Calculated properties

We ran optB88-vdW//rev-vdW-DF2 on the reaction 15/4 [AlH(CH3)2]2(g) + TiI4(g) → Al3Ti(s) + 4 Al(CH3)2I(g) + 1/2 AlH2(CH3)(g) + 13/2 CH4(g) (remark: this method missed its lab check, putting depositions too far uphill) and found that its ΔE$_{elec}$ of reaction is -2.08 eV, its ΔG$_{rxn}$ (200 °C, each gas at 1 bar) is -5.53 eV, its ΔG$_{rxn}$ (300 °C, each gas at 1 bar) is -6.29 eV and its ΔG$_{rxn}$ (400 °C, each gas at 1 bar) is -7.04 eV.

When the reaction Al* + 3 F* + Hacac(g) → Al vacancy + AlF2(acac)(g) + HF(g) at a top Al atom (originally bonded to 3 F and 3 O) on fluorine-passivated α-Al$_2$O$_3$(0001) with 10.2 fluorine atoms per nm² (for a reconstructed variant of the surface, lateral cell area 1.37 nm²) is calculated with ωB97M-V//r2SCAN+rVV10 (remark: r2SCAN+rVV10 missed its lab check on which materials etch; the starting site has a lower form; the surface has many rebuilt forms, and lower ones may exist), the overall reaction energy per atom removed is 3.37 eV.

We ran r2SCAN+rVV10 on a vacancy of B beside a vacancy of N in free-standing monolayer h-BN (remark: not checked against measurements) and found that its binding energy E$_b$ (positive if bound) for neutral pair from neutral constituents is 6.19 eV.

We ran r2SCAN + SOC on Bi$_5$HfLa$_3$ (space group P6$_3$/mcm) (structure optimized with r2SCAN) (remark: without dispersion, so weakly bound layers or chains may lie too far apart) and found that its average Fermi velocity is 5.68 ×10⁵ m/s.

We ran rev-vdW-DF2 on the reaction Ir(cod)(Cp)* + O* → Ir(cod)* + cyclo[CH(O)CHCHCHCH]* on Ir(111) (cod: 1,5-cyclooctadiene) (remark: this method puts whole depositions too far uphill) and found that its reaction energy E$_{rxn}$, non-interacting separate adsorbates is -2.46 eV.

When $\mathrm{Mn_{Si}}$ in TiSi$_2$ (titanium disilicide) (space group Fddd) (lattice parameters ordered a < b < c) is calculated with PBEsol + defect scattering theory (remark: not checked against measurements; the functionals differ widely), the Δρ$_0$,avg/c in the dilute limit is 30.6 μΩ cm per at.%.

We ran transition-state theory on rev-vdW-DF2//r2SCAN+rVV10 on the reaction SiH4(g) → SiH3* + H* (dissociative adsorption) at two neighbouring atoms of a step's edge (bare Si and bare Si) on Si(001)-(2×1):H surface with SB steps of the nonrebonded type, bare only at the reaction site (4.73 nm² simulation cell) (remark: r2SCAN+rVV10 missed its lab check on barriers; a spin crossing wasn't calculated) and found that its log10 of the number of barrier crossings per second per free site from the gas at 1 Torr, 400 °C is 4.0, its log10 of the number of barrier crossings per second per free site from the gas at 1 Torr, 600 °C is 3.7, its log10 of the number of barrier crossings per second per free site from the gas at 1 Torr, 800 °C is 3.6 and its log10 of the number of barrier crossings per second per free site from the gas at 1 Torr, 1000 °C is 3.6.

We ran scalar-relativistic Hartree-Fock on an isolated pair of neutral Ba and Bi atoms (lowest electronic state found, relative to the separate atoms) (remark: not checked against measurements; lacks spin-orbit coupling, which matters here) and found that its interatomic potential energy U(r) at r = 1.2 Å is 187.2 eV, its interatomic potential energy U(r) at r = 1.3 Å is 130.5 eV, its interatomic potential energy U(r) at r = 1.4 Å is 92.38 eV, its interatomic potential energy U(r) at r = 1.5 Å is 65.97 eV, its interatomic potential energy U(r) at r = 1.6 Å is 47.32 eV and its interatomic potential energy U(r) at r = 1.8 Å is 24.51 eV.

When the O-atom transfer WO$_2$Cl$_2$(g) + CO(g) → WOCl$_2$(g) + CO$_2$(g) is calculated with PBE0-D3(BJ)//ωB97X-D3(BJ) (remark: the same calculation in ωB97M-V missed its lab check on activation energies; strong spin-orbit coupling is left out), the ΔH‡ (298 K, triplet path, vs. separated reactants) is 272.2 kJ/mol.

When an O atom (of a hydroxyl; neighbours Zn at 2.21 Å (which has 4 O), In at 2.26 Å (6 O), In at 2.43 Å (6 O); H at 0.973 Å; 0.97 Å from the defect) at interstitial H (charge +1; as a hydroxyl; nearest metals Zn at 2.6 Å, In at 2.6 Å, In at 2.7 Å, Ga at 3.3 Å and Ga at 3.6 Å) in amorphous InGaZnO4 of low density (4.75 g/cm³) (1 eV broadening, energy scale calibrated to ZnO's measured peak) is calculated with LAK with a full core hole on r2SCAN geometries (remark: such values missed their lab check; a learned potential made the glass; includes a lasting rearrangement of the glass), the photon energy at which the O K-edge absorption cross section first reaches 0.25 Mb is 533.17 eV, the O K-edge XAS intensity-weighted average energy (IWAE, 528–548 eV) is 538.58 eV, the position of the 1st of 2 absorption peaks at the O K edge is 535.3 eV and the O K-edge absorption peak energy (2nd of 2 peaks) is 538.0 eV.

We ran PBEsol ΔSCF on HSE06 geometries on a Zn atom (bonded to 3 O at 2.04 to 2.18 Å and 1 Ga at 2.41 Å; 3.4 Å from the defect's centre; 1.8 Å into the amorphous InGaZnO4 from the interface) at C on O's site with added H (charge +3; 0.3 Å into the amorphous InGaZnO4 from the interface) in a stack of a-Al$_2$O$_3$ on a-InGaZnO$_4$ (remark: atoms' shifts narrowly missed their lab check; one small model of the interface; includes a wider rearrangement of the stack; atoms move off their sites; a lower structure may be missing) and found that its Zn 2p CLS vs. mean BE inside defect-free a-InGaZnO$_4$ is 0.61 eV, its initial-state (IS) core-level shift ΔE$_{IS}$ of Zn 2p, with the mean binding energy inside the defect-free amorphous InGaZnO$_4$ taken as zero is 1.04 eV and its final-state shift ΔE$_{FS}$(Zn 2p) vs. the mean line inside a-InGaZnO$_4$ without the defect is -0.43 eV.

When an O atom (bonded to 2 In and 1 Zn; 3.32 Å from the defect) at interstitial H (charge -1; as H on metal; nearest metals Zn at 1.7 Å, Zn at 1.7 Å, Ga at 2.8 Å, Zn at 3.0 Å and In at 3.1 Å) in a-InGaZnO (In:Ga:Zn = 5:1:6) is calculated with r²SCAN (remark: such values missed their lab check; a learned potential made the glass; usually not the lowest form at this charge), the ¹⁷O QCC (C_Q) is 4.48 MHz and the EFG asymmetry parameter η is 0.84.